crystal, symmetry, system, theory, remark, result
AlNbPd2, #123, "neutral Nb antisite on the Pd site (Nb_Pd), 32-atom simulation cell", HSE, -, D(E) averaged from about 0.4 eV below to about 0.4 eV above EF 0.493 states/eV per atom
Au2PdZn2, #166, -, OFR2, -, D(E) averaged from about 0.4 eV below to about 0.4 eV above EF 0.244 states/eV per atom
CoNb, #62, -, TASK, -, D(E) averaged from about 0.4 eV below to about 0.4 eV above EF 0.671 states/eV per atom
Ba3Mg4Zn4, #121, "La on the Ba site (La_Ba), 1/9 substitution", HSE, -, D(E) averaged from about 0.4 eV below to about 0.4 eV above EF 0.696 states/eV per atom
Sc5Sn3, P63/mcm, -, HSE, -, D(E) averaged from about 0.4 eV below to about 0.4 eV above EF 0.481 states/eV per atom
CoGa8Mg4Pd15Sc4, #44, -, r²SCAN, -, D(E) averaged from about 0.4 eV below to about 0.4 eV above EF 0.434 states/eV per atom; spin polarization P close to the Fermi level -2.83 %; maximum spin magnetic moment on a single atom 1.684 μ_B
PtSeTe, #164, "Bi on the Te site (Bi_Te), 12.5% Bi-doped", rev-vdW-DF2, -, D(E) averaged from about 0.4 eV below to about 0.4 eV above EF 0.343 states/eV per atom
Ca3MgSr, #221, -, HSE, -, D(E) averaged from about 0.4 eV below to about 0.4 eV above EF 0.843 states/eV per atom
Pt2Ti3Zn, #51, "Hf on the Ti site (Hf_Ti) (next to 4 Pt, 4 Ti and 4 Zn), 1/12 substitution", optB86b-vdW, -, D(E) averaged from about 0.4 eV below to about 0.4 eV above EF 0.963 states/eV per atom
AsGe3LaRh6, #187, "Pb on the Ge site (Pb_Ge), 1/9 substitution", HSEsol, -, D(E) averaged from about 0.4 eV below to about 0.4 eV above EF 0.255 states/eV per atom
Ca2IrLaSr, #123, "Sc on the Sr site (Sc_Sr), 16.7% Sc-doped", HSE, -, D(E) averaged from about 0.4 eV below to about 0.4 eV above EF 0.609 states/eV per atom
Ba2TiNbO6, Fm-3m, -, HSE, doubtful, D(E) averaged from about 0.4 eV below to about 0.4 eV above EF 0.172 states/eV per atom
MgZrRh, Pnma, -, HSE, -, D(E) averaged from about 0.4 eV below to about 0.4 eV above EF 0.492 states/eV per atom
Rh3CoNi12, P4/mmm, -, r²SCAN, -, D(E) averaged from about 0.4 eV below to about 0.4 eV above EF 1.106 states/eV per atom; spin polarization P close to the Fermi level -67.47 %; maximum spin magnetic moment on a single atom 2.059 μ_B
Ge3Sb2SeTe5, #8, "neutral Ge antisite on the Te site (Ge_Te) (site 1 of 5), 33-atom simulation cell", DFT-LDA, -, D(E) averaged from about 0.4 eV below to about 0.4 eV above EF 0.347 states/eV per atom
CaNRh, #131, "neutral interstitial C atom (C_i), 24-atom simulation cell", r²SCAN+SOC, -, D(E) averaged from about 0.4 eV below to about 0.4 eV above EF 0.396 states/eV per atom